Simulation summary

## protonolysis reaction PtF6(g) + CH3CH2OH(g) → Pt(CH3CH2O)F5(g) + HF(g)
ωB97X-D3(BJ) results
transition-state entropy at 298 K and 1 bar relative to the separated reactants, triplet path, step 1 of 2: -103.7 J/(mol K)
zero-point energy correction to the transition-state enthalpy of step 1 of 2 relative to separated reactants, triplet pathway: -13.4 kJ mol⁻¹

## reaction Mo(N(CH3)2)4(g) + SiH2Cl2(g) → Mo(N(CH3)2)3(SiHCl2)(g) + HN(CH3)2(g)
ωB97X-D3(BJ) results
relative entropy ΔS of the singlet TS in step 2 of 2 at 298 K and 1 bar (separated reactants as zero): -171.2 J/(mol K)
zero-point energy contribution to the transition-state enthalpy relative to the separated reactants (singlet pathway, step 2 of 2): 14.1 kJ mol⁻¹

## gas-phase oxidative addition of HBr to Pt(CH3)2(CO) to form PtH(CH3)2Br(CO)
ωB97X-D3(BJ) results
relative entropy of the transition state with respect to the separated reactants at 298 K and 1 bar, singlet pathway: -148.1 J/(mol K)
ZPVE correction to ΔH‡ (singlet path, separated-reactant reference): 4.5 kJ mol⁻¹

## the gas-phase reaction Ru(C2H5)Cp(CO)2 + Si(OH)(OSiH3)3 → Ru(C2H5)(OH)(CO)2 + Si(OSiH3)3(cyclo[CHCHCHCHCH]), second reactant: a molecular model of a lone silanol; surface modeled: silica
ωB97X-D3(BJ) results
remark: another of the model's groups binds in the highest saddle, which may lie too low
relative entropy ΔS of the singlet TS in step 1 of 2 at 298 K and 1 bar (separated reactants as zero): -234.9 J/(mol K)
zero-point energy contribution to the transition-state enthalpy relative to the separated reactants (singlet pathway, step 1 of 2): 4.3 kJ mol⁻¹

## the gas-phase silylation Pt(CH3)2(cod) + Si2Cl6 → Pt(SiCl3)(CH3)(cod) + SiCl3CH3, cod: 1,5-cyclooctadiene
ωB97X-D3(BJ) results
relative entropy ΔS of the singlet TS in step 1 of 2 at 298 K and 1 bar (separated reactants as zero): -215.5 J/(mol K)
zero-point energy contribution to the transition-state enthalpy relative to the separated reactants (singlet pathway, step 1 of 2): 10.0 kJ mol⁻¹

## gas-phase reaction between Co(acac)2 and BCl3 that forms Co(acac)Cl and BCl2OC(CH3)(CHC(CH3)(O)), acac: acetylacetonate
ωB97X-D3(BJ) results
transition-state entropy at 298 K and 1 bar (relative to the separated reactants, quartet path, step 2 of 2): -154.9 J/(mol K)
zero-point contribution to the transition-state enthalpy (relative to the separated reactants, quartet path, step 2 of 2): 2.8 kJ/mol

## gas-phase ligand-exchange reaction Ir(CH3)3F3 + Al(CH3)3 → Ir(CH3)4F2 + Al(CH3)2F
ωB97X-D3(BJ) results
transition-state entropy at 298 K and 1 bar (relative to the separated reactants, doublet path): -206.1 J/(mol K)
zero-point contribution to the transition-state enthalpy (relative to the separated reactants, doublet path): 8.4 kJ/mol

## gas-phase ligand exchange Rh(Me-amd)(CO)2 + AlCl3 → RhCl(CO)2 + Al(Me-amd)Cl2, Me-amd: N,N'-dimethylacetamidinate
ωB97X-D3(BJ) results
relative entropy ΔS of the singlet TS in step 1 of 2 at 298 K and 1 bar (separated reactants as zero): -198.8 J/(mol K)
zero-point energy contribution to the transition-state enthalpy relative to the separated reactants (singlet pathway, step 1 of 2): 6.6 kJ mol⁻¹

## the gas-phase silylation Rh(acac)(cod) + SiHCl3 → Rh(SiCl3)(cod) + Hacac, Hacac: acetylacetone (enol), acac: acetylacetonate, cod: 1,5-cyclooctadiene
ωB97X-D3(BJ) results
relative entropy ΔS of the singlet TS in step 2 of 2 at 298 K and 1 bar (separated reactants as zero): -163.6 J/(mol K)
zero-point energy contribution to the transition-state enthalpy relative to the separated reactants (singlet pathway, step 2 of 2): -4.3 kJ mol⁻¹

## the gas-phase ligand exchange Ni(Me-amd)2 + AlH3 → NiH(Me-amd) + AlH2(Me-amd), Me-amd: N,N'-dimethylacetamidinate
ωB97X-D3(BJ) results
remark: spin-contaminated
relative entropy ΔS of the singlet TS in step 1 of 2 at 298 K and 1 bar (separated reactants as zero): -167.1 J/(mol K)
zero-point energy contribution to the transition-state enthalpy relative to the separated reactants (singlet pathway, step 1 of 2): 12.1 kJ mol⁻¹

## H2S oxidative addition at the (acac)Rh fragment to form (acac)RhH(SH) in the gas phase, acac: acetylacetonate
ωB97X-D3(BJ) results
remark: a ground state's spin is unsure
transition-state entropy at 298 K and 1 bar (relative to the separated reactants, triplet path): -142.7 J/(mol K)
zero-point contribution to the transition-state enthalpy (relative to the separated reactants, triplet path): -0.4 kJ/mol

## gas-phase ligand-exchange reaction MoO2I2 + BCl3 → MoO2ClI + BCl2I
ωB97X-D3(BJ) results
relative entropy ΔS of the singlet TS in step 2 of 2 at 298 K and 1 bar (separated reactants as zero): -167.2 J/(mol K)
zero-point energy contribution to the transition-state enthalpy relative to the separated reactants (singlet pathway, step 2 of 2): -0.1 kJ mol⁻¹

## the gas-phase reaction RuCp2 + Si(OCH3)(OSiH3)3 → Ru(CH3O)Cp + Si(OSiH3)3(cyclo[CHCHCHCHCH]), second reactant: a molecular model of a methoxy group; surface modeled: silica
ωB97X-D3(BJ) results
remark: another of the model's groups binds in the highest saddle, which may lie too low
relative entropy ΔS of the singlet TS in step 2 of 2 at 298 K and 1 bar (separated reactants as zero): -243.6 J/(mol K)
zero-point energy contribution to the transition-state enthalpy relative to the separated reactants (singlet pathway, step 2 of 2): 3.9 kJ mol⁻¹

## the gas-phase reaction Ru(EtCp)(dmpd) + Si(NH2)4 → Ru(dmpd)(NH2) + Si(NH2)3(cyclo[C(CH2CH3)CHCHCHCH]), second reactant: a molecular model of an amino group; surface modeled: silicon nitride; dmpd: 2,4-dimethylpentadienyl
ωB97X-D3(BJ) results
remark: another of the model's groups binds in the highest saddle, which may lie too low
relative entropy ΔS of the singlet TS in step 2 of 2 at 298 K and 1 bar (separated reactants as zero): -215.6 J/(mol K)
zero-point energy contribution to the transition-state enthalpy relative to the separated reactants (singlet pathway, step 2 of 2): 8.2 kJ mol⁻¹

## gas-phase protolysis Ti(CH3)2Cp2 + HI → Ti(CH3)Cp2I + CH4
ωB97X-D3(BJ) results
relative entropy ΔS of the singlet TS in step 2 of 2 at 298 K and 1 bar (separated reactants as zero): -139.7 J/(mol K)
zero-point energy contribution to the transition-state enthalpy relative to the separated reactants (singlet pathway, step 2 of 2): 19.9 kJ mol⁻¹

## gas-phase oxidative addition Rh(EtCp) + PH3 → RhH(EtCp)(PH2)
ωB97X-D3(BJ) results
transition-state entropy at 298 K and 1 bar relative to the separated reactants, triplet path, step 2 of 2: -152.0 J/(mol K)
zero-point energy correction to the transition-state enthalpy of step 2 of 2 relative to separated reactants, triplet pathway: 1.7 kJ mol⁻¹

## the gas-phase ligand exchange YCl3 + SiH2Cl2 → YHCl2 + SiHCl3
ωB97X-D3(BJ) results
relative entropy ΔS of the singlet TS in step 1 of 2 at 298 K and 1 bar (separated reactants as zero): -173.5 J/(mol K)
zero-point energy contribution to the transition-state enthalpy relative to the separated reactants (singlet pathway, step 1 of 2): 4.1 kJ mol⁻¹

## gas-phase ligand exchange MoCp2Cl2 + AlCl3 → MoCpCl3 + AlCpCl2
ωB97X-D3(BJ) results
remark: spin-contaminated
relative entropy ΔS of the singlet TS in step 1 of 2 at 298 K and 1 bar (separated reactants as zero): -197.6 J/(mol K)
zero-point energy contribution to the transition-state enthalpy relative to the separated reactants (singlet pathway, step 1 of 2): -1.1 kJ mol⁻¹

## gas-phase addition Nb((CH3)3CN)(N(CH3)2)3 + BH3 -> NbH(BH2NC(CH3)3)(N(CH3)2)3
ωB97X-D3(BJ) results
relative entropy ΔS of the singlet TS in step 2 of 2 at 298 K and 1 bar (separated reactants as zero): -175.0 J/(mol K)
zero-point energy contribution to the transition-state enthalpy relative to the separated reactants (singlet pathway, step 2 of 2): 14.0 kJ mol⁻¹